Simulation summary

- monoclinic Al3CuAg4(110) slab (P2/m), 7.4 Å film: PBEsol (remark: doubtful: the cells may differ in a second way, such as a distortion that only some of them made, so their differences needn't come from the stated change) surface energy 0.93 J/m²